{"formula": "WAg", "sg": "Cmme", "case": "(100) surface, 6.3 Å film", "xc": "v2-sregTM", "density of states within about 0.2 eV of the Fermi energy [states/eV per atom]": 0.574}